Simulation summary

r2SCAN+rVV10 gives the LaSe(100)/HfO2(001) [Pbca] interface (remark: this method failed a lab check: work of separation) a work of separation of 1.40 J/m².
r2SCAN+rVV10 gives Pnma YCrO3(100) on Pnma YFeO3(100) a work of separation of 3.47 J/m², a minimum distance across the interface d_min of 1.99 Å and an interfacial dipole shift of -0.00973 eV.
r2SCAN+rVV10 gives R-3m SrSn2As2(0001) on Fm-3m TiN(100) a work of separation of 0.565 J/m², a minimum distance across the interface d_min of 3.03 Å and a work function difference (SrSn2As2 minus TiN) of 0.975 eV.
r2SCAN+rVV10 gives the FeNi3(110)/ScAlN2(110) [wurtzite (10-10)] interface (remark: this method failed a lab check: work of separation) a work of separation of 2.64 J/m².
r2SCAN+rVV10 predicts that the BeS(110)/Sr3SiO(100) interface has a work of separation of 0.689 J/m², a minimum distance across the interface d_min of 2.03 Å and an interfacial dipole shift of 1.70 eV.
r2SCAN+rVV10 gives the PbSe(100)/MgO(100) interface, lattice match 2 a work of separation of 0.438 J/m², a minimum distance across the interface d_min of 2.81 Å and an interfacial dipole shift of 0.390 eV.
r2SCAN+rVV10 predicts that the NdS(100)/TiN(100) interface has a work of separation of 0.850 J/m², a minimum distance across the interface d_min of 2.77 Å and a work function difference (NdS minus TiN) of -0.530 eV.
r2SCAN+rVV10 gives P63/mmc Ru(0001) on Fm-3m Rb2PtCl6(111) (remark: this method failed a lab check: work of separation) a work of separation of 1.02 J/m².
r2SCAN+rVV10 gives the hexagonal NbN(10-10)/PbTe(100) interface (remark: this method failed a lab check: work of separation) a work of separation of 0.544 J/m².
r2SCAN+rVV10 gives the TaTe2(20-1)/α-W(110) interface, lattice match 2 a work of separation of 1.71 J/m², a minimum distance across the interface d_min of 2.76 Å and a work function difference (TaTe2 minus W) of -0.00667 eV.
r2SCAN+rVV10 predicts that the SnTe(111)/MoSe2(0001) interface has a work of separation of 0.292 J/m², a minimum distance across the interface d_min of 3.19 Å and an interfacial dipole shift of -0.284 eV.
r2SCAN+rVV10 predicts that the LaMg2(111)/Ru(0001) interface has a work of separation of 3.43 J/m², a minimum distance across the interface d_min of 2.43 Å and a work function difference (LaMg2 minus Ru) of -2.02 eV.
r2SCAN+rVV10 gives Pm-3m CsPbCl3(110) on F-43m ZnSe(110) a work of separation of 0.387 J/m², a minimum distance across the interface d_min of 2.40 Å and an interfacial dipole shift of -0.865 eV.
r2SCAN+rVV10 predicts that the CuAl(001)/Bi2Te3(0001) interface (remark: this method failed a lab check: work of separation) has a work of separation of 0.981 J/m².
r2SCAN+rVV10 predicts that the TiN(100)/Cu2HgGeS4(110) interface (remark: this method failed a lab check: work of separation) has a work of separation of 0.995 J/m².
r2SCAN+rVV10 predicts that the Ca3PN(110)/tetragonal BaTiO3(100) interface, lattice match 2 has a work of separation of 2.86 J/m², a minimum distance across the interface d_min of 1.78 Å and an interfacial dipole shift of -2.33 eV.
r2SCAN+rVV10 gives R-3m HgIn(01-12) on Fm-3m Rb2S(111) (remark: this method failed a lab check: work of separation) a work of separation of 0.447 J/m².
r2SCAN+rVV10 predicts that F-43m GaN(110) on Pbcm TlF(100) has a work of separation of 0.581 J/m², a minimum distance across the interface d_min of 1.89 Å and an interfacial dipole shift of 0.858 eV.
r2SCAN+rVV10 predicts that the 4H SiC(10-10)/KLaTe2(10-14) interface has a work of separation of 1.09 J/m², a minimum distance across the interface d_min of 2.59 Å and an interfacial dipole shift of 0.608 eV.
r2SCAN+rVV10 gives the TiSi2(010) [Cmcm]/Bi2Ir2O7(100) interface, lattice match 4 a work of separation of 3.40 J/m², a minimum distance across the interface d_min of 1.76 Å and a work function difference (TiSi2 minus Bi2Ir2O7) of -0.892 eV.
r2SCAN+rVV10 predicts that the NaScO2(0001)/ZnO(10-10) interface has a work of separation of 1.15 J/m², a minimum distance across the interface d_min of 2.32 Å and an interfacial dipole shift of -4.46 eV.
r2SCAN+rVV10 predicts that the Pt(100)/Fe3O4(100) interface has a work of separation of 2.58 J/m², a minimum distance across the interface d_min of 2.41 Å and a work function difference (Pt minus Fe3O4) of 1.90 eV.
r2SCAN+rVV10 predicts that the PaAs2(001)/Bi2TeO5(100) interface (remark: this method failed a lab check: work of separation) has a work of separation of 0.762 J/m².
r2SCAN+rVV10 gives R-3m KPrS2(10-14) on Pm-3m SrTiO3(100) a work of separation of 0.807 J/m², a minimum distance across the interface d_min of 2.44 Å and an interfacial dipole shift of -0.253 eV.